CoIr3Ge2 (space group P3m1, No. 156) by PET-OMat-S (machine-learned potential) -> V/N 14.5 A^3/atom
RuO4 (space group C2/c, No. 15) by r2SCAN+D3(BJ) -> V/N 14.5 A^3/atom
Hf3Rh2PdAl3 (space group P-62m, No. 189), -3% biaxial strain in the (0001) plane by PET-OMat-S (machine-learned potential) -> V/N 17.0 A^3/atom
Eu2SnSeTe2 (space group Imm2, No. 44) by GGA-PBEsol -> V/N 30.7 A^3/atom
ordered Hf2.5Zr0.5CP (space group Amm2, No. 38), +1.5% biaxial strain in the (100) plane by GGA-PBEsol -> V/N 15.9 A^3/atom
BaAl2Fe2O7 (space group P6_3/m, No. 176), at 4.5 GPa by MACE-MPA-0 (machine-learned potential) -> V/N 12.7 A^3/atom
CuPbF6 (space group P-31c, No. 163) by r²SCAN -> V/N 13.6 A^3/atom
ordered Mg0.25Zn0.75Po (space group P-43m, No. 215) by BEEF-vdW -> V/N 35.1 A^3/atom
BaGaP2O8 (space group C2/m, No. 12) by r²SCAN -> V/N 13.5 A^3/atom
CaNiAl4Ge2 (space group R-3m, No. 166) by PET-OMat-S (machine-learned potential) -> V/N 19.3 A^3/atom
ordered Cd0.125Hg0.375Zn0.5Te (space group P3m1, No. 156) by r²SCAN -> V/N 31.9 A^3/atom
Mo2NiPt (space group Pmm2, No. 25), at 2 GPa by GGA-PBEsol -> V/N 13.8 A^3/atom
ordered LaCo2In0.5Ga1.5 (space group P-4m2, No. 115), +1% uniaxial strain along [001] by r²SCAN -> V/N 17.8 A^3/atom
CaCrCl6 (space group R-3, No. 148) by r²SCAN -> V/N 24.0 A^3/atom
Hf3Ta2WN6 (space group P3m1) by r²SCAN -> V/N 11.0 A^3/atom
SbB2NAs2 (space group Imm2, No. 44) by GGA-PBEsol -> V/N 14.8 A^3/atom